DFT results

hcp Ru(0001) / about 10 Å of melt-quenched Ta₃SiN₂ / hcp Ru(0001) junction, lowest-energy of 3 small samples, layers listed bottom to top, close-packed rows parallel; DFT-r2SCAN (remark: a learned potential made the glass); average Bader charge of N atoms in the interlayer -1.70 e; average Bader charge of Ta atoms in the interlayer 1.45 e; average Bader charge of Si atoms in the interlayer -0.27 e